We ran optB88-vdW on rev-vdW-DF2 geometries on an ordered monolayer of the thiol C8H18S (R-SH → RS* + ½ H2, R = octyl) on clean Cu(111) single-crystal surface (1-molecule cell, 4.55 molecules/nm²) (remark: not checked against measurements; without the metal adatoms that real thiolates bind) and found that its reaction energy per molecule (from the uncoated surface and the gas, negative if favourable) is -1.96 eV.

We ran r²SCAN+rVV10 on rev-vdW-DF2 geometries on an ordered monolayer of the thiol C6H5F9S (R-SH → RS* + H*, R = 1H,1H,2H,2H-perfluorohexyl, H* on a surface anion) on clean alpha-Al2O3 (0001) (2-molecule cell, 2.04 molecules/nm²) (remark: not checked against measurements) and found that its reaction energy per molecule (from the uncoated surface and the gas, negative if favourable) is -2.54 eV.

When an ordered monolayer of the carboxylic acid C11H5F17O2 (R-COOH → RCOO* + ½ H2, R = 1H,1H,2H,2H-perfluorodecyl) on clean Ru(0001) single-crystal surface (1-molecule cell, 2.65 molecules/nm²) is calculated with rev-vdW-DF2 (remark: not checked against measurements), the reaction energy per molecule (from the uncoated surface and the gas, negative if favourable) is -2.00 eV, the reaction energy per area (from the uncoated surface and the gas, negative if favourable) is -5.3 eV/nm² and the work function of the uncoated surface is 5.35 eV.

We ran optB88-vdW on rev-vdW-DF2 geometries on an ordered monolayer of the sulfonic acid C18H38O3S (R-SO3H → RSO3* + H*, R = octadecyl, H* on a surface anion) on clean monoclinic HfO2(-111) (1-molecule cell, 2.29 molecules/nm²) (remark: not checked against measurements) and found that its reaction energy per molecule (from the uncoated surface and the gas, negative if favourable) is -5.33 eV.